Simulation summary

Task: estimate the PET-OMat-S (machine-learned potential) result for the (11-20) surface of CuCrS2 [R3m] (5.2 Å film).
Answer: specific surface energy 0.62 J m⁻²

Task: estimate the HSE06@PBE result for the (10$\bar{1}$0) facet of low quartz (SiO$_2$) (film thickness 15.9 Å).
Answer: ionization potential 8.79 eV
In experiments on SiO2 (amorphous), the ionisation energy is 9.4 eV.

Q: What does PBE give for monoclinic Ti$_2$SiGe$_3$ [C2, no. 5]?
A: The D(E) averaged from about 0.2 eV below to about 0.2 eV above E$_F$ is 0.369 states/eV per atom.

Q: What does LDA give for a sheet of alpha-GeSe [Pnma] (3 layers) (remark: doubtful)?
A: The electron effective mass is 0.16 m_0.

Task: estimate the r2SCAN+D3(BJ)-ATM result for the (001) facet of monoclinic GeSnO$_4$ [P2$_1$/c, no. 14] (film thickness 5.1 Å) (remark: doubtful: it includes the strain energy of another functional's geometry).
Answer: specific surface energy 1.65 J m⁻²

Task: estimate the PBE+D3(BJ) result for Hf substituting for Ti in beta-TiBr3 [P63/mcm] (1 in 6).
Answer: energy of substitution -0.72 eV

Q: What does r2SCAN0 give for triclinic Zn$_4$SnGeSi$_2$N$_8$ [P1, no. 1]?
A: The calculated band gap is 4.11 eV.

Q: What does PBEsol give for the (11-20) surface of CuPt-ordered InGaAs2 [R3m] (4.2 Å film) (remark: doubtful: it includes the strain energy of another functional's geometry)?
A: The specific surface energy is 0.47 J m⁻².

Q: What does PBEsol give for the (11$\bar{2}$0) facet of hexagonal CaAgAs [P6$_3$/mmc, no. 194] (film thickness 6.6 Å)?
A: The specific surface energy is 1.00 J m⁻².

Task: estimate the MACE-MPA-0 (machine-learned potential) result for a neutral O interstitial in AlSi2TaO8 [I-4m2] (24-atom cell, from the pure elements).
Answer: defect formation energy 2.29 eV

Task: estimate the PBE+D3 result for monoclinic GaBAl$_4$N$_6$ [Cm, no. 8].
Answer: electron effective mass 0.32 m_0

Task: estimate the LDA result for the (100) surface of rutile VO2 [P42/mnm] (9.1 Å film).
Answer: D(E) averaged from about 0.2 eV below to about 0.2 eV above E$_F$ 0.533 states/eV per atom, spin polarisation in the vicinity of the Fermi level 41.42 % and largest local magnetic moment (spin contribution) 1.211 Bohr magnetons